Simulation summary

Formula; Space group; Method; V/N [Å3/atom]
NiCuAl4; P-3m1; GGA-PBEsol; 14